DFT results

When the gas-phase DEA channel Au(N2) + e⁻ → Au⁻ + N2 is calculated with B2GP-PLYP-D3(BJ)//ωB97X-D3(BJ) (remark: not checked against measurements), the 0 K thermochemical threshold energy is -2.10 eV.
When substitutional Co in diamond-cubic germanium (chemical potentials referenced to the elemental phases) is calculated with rev-vdW-DF2 with HSE06 band edges (remark: an unsure finite-size correction; not checked against measurements), the defect formation energy E^f for a mid-gap Fermi level is 1.12 eV and the most stable charge state with the Fermi level at midgap is 0.00 e.
We ran r²SCAN on Zr at the symmetric Σ17 [001] tilt grain boundary with (530) boundary plane in bcc Mo (1 solute atom per 0.87 nm²) (remark: not checked against measurements) and found that its energy change on moving the solute from a substitutional site in bulk Mo to the free-surface site where cleavage leaves it is -0.88 eV.
We ran LDA on Pca2₁ HfO2 with 6.25% Gd on cation sites, compensated by vacancies on 1.56% of O sites ((001) thin film under +2% epitaxial strain, equal biaxial, one Hf30Gd2O63 SQS supercell, single-domain, Cartesian 1 along the longest lattice vector of the polar cell, 3 along +P with fluorite as the zero of polarization) (remark: not checked against measurements) and found that its stiffness matrix element C11 is 312 GPa, its stiffness matrix element C22 is 372 GPa, its stiffness matrix element C33 is 349 GPa, its stiffness matrix element C23 is 116 GPa, its stiffness matrix element C13 is 98 GPa and its stiffness matrix element C12 is 107 GPa.
We ran PBEsol on the band of the Hf-N stretch of N bonded to two C and Hf (mixed with the rock of CH3 bonded to C; skeletal bend at N bonded to two C and Hf; 3 modes per cell) at the reacting site after the step Si-H* + Hf(NEtMe)4 → Si-Hf(NEtMe)3* + HNEtMe on H–Si(100)(2×1) with one Si–H bond per dimer atom (computational cell 1.2 nm² in area) (remark: not checked against measurements; the product may have lower forms) and found that its integrated IR absorption intensity per cell, polarised along the surface normal is 3.0 km/mol.
We ran ωB97M-V//ωB97X-D3(BJ) on CuHF⁻(g) → CuH⁻(g) + F(g) (remark: not checked against measurements) and found that its energy of dissociation at 0 K is 5.98 eV.
When an undercoordinated Si site (three C neighbors, one dangling bond) to which F has been added near the boundary between SiO2 and 4H-SiC(11-20) (0.8 Å into the 4H-SiC from interface 2) is calculated with HISS (remark: one site in one model; shallow levels aren't counted; a lower structure may be missing), the stable charge state across the 4H-SiC band gap is 0.00 e.
We ran r²SCAN on an In atom (bonded to 6 O; 3.21 Å from the defect) at interstitial H (charge +1; as a hydroxyl; nearest metals Zn at 2.3 Å, In at 2.6 Å, In at 2.7 Å, In at 2.8 Å and In at 2.9 Å) in amorphous In-Ga-Zn oxide (In:Ga:Zn = 5:1:3) (remark: not checked against measurements; a learned potential made the glass; without the cell's charged background, about 0.2 eV higher per unit of positive charge; with the core hole its sign may differ) and found that its In 1s XPS binding energy shift (initial-state approximation) referenced to the mean of all In sites in the defect-free film is 0.48 eV and its In 1s binding energy shift in the initial-state approximation, relative to the same atom without the defect is 0.25 eV.
When gaseous ZnEt(nBu) (name: butyl(ethyl)zinc) is calculated with ωB97M-V without VV10//ωB97X-D3(BJ) (remark: not checked against measurements), the electronic contribution to the mean static polarizability is 15.2 Å³.
We ran r2SCAN+rVV10//rev-vdW-DF2 on the decomposition of adsorbed SiN(C(CH3)(NCH3))(CH3) to adsorbed Me-amd and an adsorbed silicon atom on Ir(111) (Me-amd: N,N'-dimethylacetamidinate) (remark: the same calculation in rev-vdW-DF2 missed its lab check) and found that its reaction barrier measured from the adsorbed reactant is 0.25 eV.
We ran HSE06-D3(BJ)//r2SCAN+rVV10 on the reaction NH3(g) → NH2* + H* (dissociative adsorption; NH2 goes to the Ga atom and H to the N atom) at two bonded surface atoms (bare Ga and bare N) on clean GaN(10-10), strained by +3.0% in its plane (1.40 nm² cell) (remark: not checked against measurements) and found that its E_ads of the unreacted molecule (negative = bound) is -1.54 eV and its product energy referenced to the separated reactants is -1.97 eV.
We ran PBEsol ΔSCF on r2SCAN+rVV10 geometries on a surface N atom (bonded to 2 Si, and to Al of the adsorbate; 0.4 Å below the adsorbate-free surface's top heavy atom; one of 3 alike) beside reacted AlCl3 (split into Al (on N) and 3 × Cl (on Si)) on bare β-Si3N4(0001) (coverage 0.67 per nm²) (remark: its lab check passed, but had no case like this; the surface is metastable, as it has a lower form; other products may be lower) and found that its N 1s core-electron binding energy (CEBE) from the adsorbate-free substrate's vacuum level on a scale anchored to one measured line is 402.67 eV and its nitrogen 1s core-electron binding energy shift (ΔCEBE) from the same level in the substrate is -0.15 eV.
We ran r²SCAN on O trapped at a vacancy of Ni in Ni2Si (Pnma) (the lowest of the inequivalent Ni sites) (remark: not checked against measurements; includes the vacancy's move to another kind of site) and found that its common logarithm of the vacancy content per matrix atom that puts half of the O in O–vacancy complexes at 100 °C is -15.8, its common logarithm of the vacancy content per matrix atom that puts half of the O in O–vacancy complexes at 400 °C is -9.1 and its common logarithm of the vacancy content per matrix atom that puts half of the O in O–vacancy complexes at 800 °C is -6.0.
When the reaction O-H* + SiMe3Cl → O-SiMe2Cl* + CH4 (first ligand exchange) on low-cristobalite SiO2(101) with 4.9 single silanol groups per square nanometre (slab model with a 1.63 nm² lateral cell) is calculated with transition-state theory on HSE06-D3(BJ)//r2SCAN+rVV10 (remark: r2SCAN+rVV10 missed its lab check on barriers; a lower path may exist; other bonds change too), the log10 of the reaction rate per free site in s⁻¹ from the gas at 1 Torr and 100 °C is -17.2, the log10 of the reaction rate per free site in s⁻¹ from the gas at 1 Torr and 200 °C is -13.5, the log10 of the reaction rate per free site in s⁻¹ from the gas at 1 Torr and 300 °C is -11.1, the log10 of the reaction rate per free site in s⁻¹ from the gas at 1 Torr and 400 °C is -9.3, the lg(k/s⁻¹), adsorbed state → TS, at 100 °C is -13.1 and the lg(k/s⁻¹), adsorbed state → TS, at 200 °C is -7.8.
When an In atom (bonded to 5 O and 1 H; to 6 O without the defect; 2.02 Å from the defect) at an O vacancy holding one H (charge +1; as H on metal; the missing O was bonded to 1 In, 2 Ga and 1 Zn; nearest metals Ga at 1.8 Å, In at 2.0 Å, Ga at 2.5 Å, Zn at 2.6 Å and Ga at 3.7 Å) in a-In–Ga–Zn–O with cation ratio In:Ga:Zn = 1:2:1 is calculated with r²SCAN (remark: not checked against measurements; a learned potential made the glass; without the cell's charged background, about 0.2 eV higher per unit of positive charge; with the core hole its sign may differ), the In 1s XPS binding energy shift (initial-state approximation) referenced to the mean of all In sites in the defect-free film is 0.31 eV and the In 1s binding energy shift in the initial-state approximation, relative to the same atom without the defect is 0.57 eV.
When Cl-precovered Rh(111) (3.0 Cl per nm²) with adsorbed RhCl(CO) (slab area 1.01 × 10⁻¹⁴ cm² per cell) is calculated with optB88-vdW//rev-vdW-DF2 (remark: the same calculation in rev-vdW-DF2 missed its lab check on clean surfaces), the formation energy E_f with respect to solid rhodium and gaseous CH4, H2O, HCl and H2 is 0.24 eV and the change in adsorbate binding energy from the clean surface (positive = weakened, negative = strengthened) is -0.01 eV.
When a substitutional Cu impurity at the B site in cubic boron nitride is calculated with HSE06 (remark: this method missed its lab check on levels), the emission FWHM at 300 K for hole capture in charge state -2 is 0.59 eV.
When the loss of H⁺ and H2O from [Mn(NH3)2(H2O)4]²⁺ to give [Mn(NH3)2(OH)(H2O)2]⁺ in aqueous solution is calculated with ωB97M-V/SMD//B3LYP-D4 with no outer waters and a literature proton hydration energy (remark: this method missed its lab check; the method's mean absolute error on like measurements is 4.1 log units), the pKa (25 °C) is 10.8 and the ΔrG⦵(25 °C) is 61.8 kJ/mol.
We ran ωB97M-V//ωB97X-D3(BJ) on the gas-phase reaction Zr(N(CH3)2)4 + SiH(NH2)3 → ZrH(N(CH3)2)3 + Si(NH2)3(N(CH3)2) (second reactant: a molecular model of a hydride on nitride; surface modeled: silicon nitride) (remark: another of the model's groups binds in the highest saddle, which may lie too low) and found that its ratio of the Eckart tunneling-corrected to the uncorrected rate constant for the highest TS at 100 °C is 1, its ratio of the Eckart tunneling-corrected to the uncorrected rate constant for the highest TS at 200 °C is 1, its ratio of the Eckart tunneling-corrected to the uncorrected rate constant for the highest TS at 300 °C is 1 and its ratio of the Eckart tunneling-corrected to the uncorrected rate constant for the highest TS at 400 °C is 1.
We ran CCSD(T)//ωB97X-D3(BJ) on the gas-phase dissociation C6H5Br → Ph + Br (parent molecule: bromobenzene) (remark: not checked against measurements) and found that its bond dissociation energy at 0 K is 3.47 eV.
When a surface O atom (bonded to Ga, and to Hf of the adsorbate; 0.8 Å above the adsorbate-free surface's top heavy atom) beside the adsorbed product of the step HfCl4 → HfCl3* + Cl* on bare β-Ga2O3(010) (coverage 0.73 per nm²) is calculated with r2SCAN on r2SCAN+rVV10 geometries (remark: the surface is metastable, as it has a lower form; the product may have lower forms), the ground-state partial charge on O from Bader analysis is -1.21 e and the QTAIM charge of O in the presence of the core hole, including the hole's charge is -0.72 e.
When the reaction Zn-O + H2O → Zn-OH + H-O of one molecule with one Zn-O bond in non-crystalline Zn2SiO4 (at one representative 1.9 Å Zn–O bond, attacked Zn coordinated by 4 O, leaving O by 1 Si and 2 Zn at 113° and 119° to that bond) is calculated with rev-vdW-DF2 on r2SCAN+rVV10 geometries (remark: the same calculation in r2SCAN+rVV10 missed its lab check on reaction energies; a learned potential made the glass; other bonds change too; the search is unsure in glasses with a metal; the attacked bond doesn't fully break; includes a lasting rearrangement of the glass), the ΔEr with respect to the isolated gas molecule and the empty glass host (exothermic if < 0) is 0.62 eV.
We ran r²SCAN on elemental tantalum (Im-3m, no. 229) ((001)[100] shear loading, all other σij = 0) and found that its minimum eigenvalue of the acoustic tensor at 21% shear strain is 9.3 GPa.
When C on O's site in bixbyite In2O3 (Ia-3) (in its lowest form at each charge) is calculated with r²SCAN (remark: not checked against measurements), the V_rel (q = +2, EF = VBM) is 15.6 Å³, the relaxation volume ΔV_rel of the +2 charge state, Fermi energy at the conduction band edge is 26.4 Å³, the min. slope of formation energy vs. (001) biaxial tensile strain across orientational variants of the defect, q = +2, EF = VBM is -243 meV/%, the maximum dE_f/dε over defect orientations for biaxial tensile strain in the (001) plane, q = +2, EF at the VBM is -98 meV/%, the strain derivative of the defect formation energy for uniaxial stress along [110] (tensile strain positive), charge state +2, EF at the VBM, minimum over defect orientations is -100 meV/% and the maximum strain derivative of the defect formation energy over orientations, uniaxial tension along [110], charge state +2, Fermi level at the VBM is 7 meV/%.